Simulation summary

Formula, Case, Method, Remark, Result
corundum (Al₂O₃), "carbon substituting for aluminum adjacent to calcium substituting for aluminum, lowest-energy configuration for each charge state", HSE06 hybrid DFT, not checked against measurements, "change in formation energy at a hydrostatic volume change of -1.5% (charge -2, Fermi level at the valence band top) 406 meV; change in formation energy at a hydrostatic volume change of +1.5% (charge -2, Fermi level at the valence band top) -416 meV; change in formation energy at -2% biaxial strain in the (001) plane (charge -2, Fermi level at the valence band top) 894 meV; change in formation energy at +2% biaxial strain in the (001) plane (charge -2, Fermi level at the valence band top) -1452 meV; change in formation energy at -1% strain under uniaxial stress along [100] in the most favourable orientation (charge -2, Fermi level at the valence band top) 83 meV; change in formation energy at +1% strain under uniaxial stress along [100] in the most favourable orientation (charge -2, Fermi level at the valence band top) -364 meV"
MeCpH adsorbed on Hf/N-terminated HfN(100), MeCpH: 1-methylcyclopentadiene, rev-vdW-DF2, this method missed its lab check on binding energies, harmonic free energy of adsorption at 10 Pa (200 °C) -0.30 eV; harmonic free energy of adsorption at 10 Pa (300 °C) -0.01 eV; harmonic free energy of adsorption at 10 Pa (400 °C) 0.27 eV
MnCl2(10-14), "reaction Mn(N2H4)* + 2 Cl* → Mn vacancy + MnCl2(N2H4)(g) at a top Mn atom (originally bonded to 5 Cl), 1.58 nm² cell", ωB97M-V//r2SCAN+rVV10, not checked against measurements, desorption energy of the etch product 3.04 eV
shorted capacitor of wurtzite Al0.67Sc0.33N (0001) on Pt(111) and under Ti(0001), "8 cation planes thick, ordered alloy with zigzag chains of the rarer cation, fcc Pt and hcp Ti strained to fit the film, single domain, at the bottom electrode", RPBE on r2SCAN+rVV10 geometries, the same calculation in r2SCAN+rVV10 missed its lab check; an electrode reconstructed; an interface reacted; includes any change in the interface's bonding, change in the electron barrier on polarization switching (pointing away from the electrode minus toward it) -0.75 eV